{"compound": "NaBa2SrTi2Ta2O12", "space_group": "No. 115", "system": "element: Ta", "method": "r2SCAN", "mean screening shift of Ta 4f7/2 [eV]": 0.30}